{"compound": "CaMgSi2P4", "space_group": "I-4, no. 82", "system": "(100) slab, 9.5 Å film", "method": "r2SCAN", "ionization potential (IP) [eV]": 5.5}
{"compound": "ordered Cd0.25Mg0.625Zn0.125Te", "space_group": "Amm2, no. 38", "method": "PBEsol", "heat of formation [eV per atom]": -0.6}
{"compound": "MnCo2Ge", "space_group": "Fm-3m", "system": "Sb substituting for Co, 1 in 16", "method": "AM05", "mean density of states in a window of roughly ±0.4 eV centred on E_F [states/eV per atom]": 0.502, "degree of spin polarisation around E_F [%]": 12.28, "total magnetic moment per cell [Bohr magnetons]": 41.8, "largest single-site spin moment (m_max) [Bohr magnetons]": 3.142}
{"compound": "intermetallic HfNi2Cu", "space_group": "I4/mmm, no. 139", "system": "(100) slab, 3.8 Å film", "method": "HISS+SOC", "remark": "doubtful", "mean density of states in a window of roughly ±0.2 eV centred on E_F [states/eV per atom]": 0.544}
{"compound": "niobium boride (Nb2B3)", "space_group": "C2/c, no. 15", "system": "Ta_Nb (12-fold site), 1 in 20", "method": "PBEsol", "mean density of states in a window of roughly ±0.4 eV centred on E_F [states/eV per atom]": 0.280}
{"compound": "PrAu2In", "space_group": "Fm-3m", "system": "(110) surface, 5.0 Å film", "method": "LDA+U", "remark": "doubtful: the cells may be in different spin or electronic states, so their differences needn't come from the stated change", "net magnetic moment μ [μ_B/atom]": 0.5}
{"compound": "intermetallic Ca3Pd2Au7", "space_group": "C2/m, no. 12", "method": "HSE06", "calculated electronic band gap [eV]": 0.0}
{"compound": "intermetallic Pt2CuAl", "space_group": "P4/mmm, no. 123", "system": "Sn_Pt, 1 in 16", "method": "r2SCAN", "mean density of states in a window of roughly ±0.4 eV centred on E_F [states/eV per atom]": 0.271}